Computed values

(100)-oriented orthorhombic Cr2IrB2 surface (space group Pnnm), top layer Cr, then IrB2; DFT (r2SCAN); outer atoms move out from slab middle (Cr): 0.02 Å
monoclinic DyMoO4Cl (space group C2/m), self-localized hole; DFT (r2SCAN); trapping energy: 0.85 eV; level above valence band: 2.21 eV; distortion energy: 1.36 eV
Bi2O2Te0.75Se0.25 (space group I4/mmm), statistically disordered mixed crystal; DFT (r2SCAN); formation energy: -0.97 eV/atom
tetragonal CuAl3P2Se2 (space group P-4m2), terbium-on-copper substitution, under the most favorable growth conditions for the defect; r2SCAN with HSE06 band edges (remark: further charges may be stable); formation energy with Fermi level in mid gap: 2.75 eV